compound, space group, experimental value, method, remark, result
Cr4B, P63mc, -, r²SCAN, -, largest atomic moment 2.40 μB; magnetisation 0.00 T
VPd6Tl, Fm-3m, -, r²SCAN, -, largest atomic moment 2.03 μB; magnetisation 0.17 T; size of the spin polarisation at Fermi level 34 %; lead of parallel spins over the best other order 10 meV per magnetic atom
RuSF2, P21, -, r2SCAN+rVV10, -, largest atomic moment 1.07 μB; magnetisation 0.00 T; lead of parallel spins over the best other order -17 meV per magnetic atom
CoWO3(BO3), P1, -, r2SCAN+U, -, largest atomic moment 3.00 μB; magnetisation 0.00 T; lead of parallel spins over the best other order -5.9 meV per magnetic atom
Cs2SrFe12O20, Fm-3, -, r2SCAN+U, -, largest atomic moment 3.66 μB; magnetisation 0.00 T; lead of parallel spins over the best other order -294 meV per magnetic atom
Ti2CuBe3, P63/mmc, "TiBe1.5Cu0.5 (alloy, Fd-3m): saturation moment per atom 0.08 μB (from spontaneous magnetization)", r²SCAN, -, largest atomic moment 0.95 μB; magnetisation 0.44 T; size of the spin polarisation at Fermi level 12 %; lead of parallel spins over the best other order 74 meV per magnetic atom
MgCrSb, P4/nmm, -, r2SCAN+rVV10, -, largest atomic moment 3.59 μB; magnetisation 0.00 T; size of the spin polarisation at Fermi level 0.00 %; lead of parallel spins over the best other order -330 meV per magnetic atom
Mg5VO6, P-3m1, -, r²SCAN, -, largest atomic moment 2.09 μB; magnetisation 0.00 T; lead of parallel spins over the best other order -371 meV per magnetic atom
MnScTiS4, Imma, -, r²SCAN, the magnetic order is undecided, largest atomic moment 4.12 μB; magnetisation 0.33 T; size of the spin polarisation at Fermi level 100 %; lead of parallel spins over the best other order -19 meV per magnetic atom
LaTiO3, R-3c, "LaTiO3 (orthorhombic, Pnma): ordered moment 0.46 μB (for Ti)", r2SCAN+U, -, largest atomic moment 0.64 μB; lead of parallel spins over the best other order -8 meV per magnetic atom
TiNb2Fe4Al, P4/mmm, -, PBEsol, the magnetic order is undecided, largest atomic moment 0.36 μB; magnetisation 0.00 T; size of the spin polarisation at Fermi level 0.00 %; lead of parallel spins over the best other order -1 meV per magnetic atom
NdMnN2, I-42d, -, r²SCAN, 4f moments left out, largest atomic moment 2.85 μB; magnetisation 0.00 T; size of the spin polarisation at Fermi level 0.00 %; lead of parallel spins over the best other order -161.5 meV per magnetic atom
SrZnNiO3, P21/m, -, r2SCAN+U, -, largest atomic moment 1.61 μB; magnetisation 0.00 T; lead of parallel spins over the best other order -10 meV per magnetic atom
TiV2Se3, P63/mmc, -, r2SCAN+rVV10, -, largest atomic moment 2.35 μB; magnetisation 0.00 T; lead of parallel spins over the best other order -149 meV per magnetic atom
V2AsO6, Pc, -, r2SCAN+U, -, largest atomic moment 1.39 μB; magnetisation 0.00 T; lead of parallel spins over the best other order -38 meV per magnetic atom
SrLaGaTcO6, P-43m, -, HSE06, -, largest atomic moment 1.61 μB; magnetisation 0.15 T; lead of parallel spins over the best other order -222.8 meV per magnetic atom